amorphous Al2O3 with 7.2 F per nm², ligand transfer F* + SiCl(CH3)3 → Cl* + SiF(CH3)3, which hands Cl to a top Al atom (originally bonded to 2 O and 2 F), 1.11 nm² cell; r2SCAN+rVV10 (remark: one patch of a glass that a learned potential made; the surface is metastable, as it has a lower form); length of the new Cl-Al bond in the product: 2.08 Å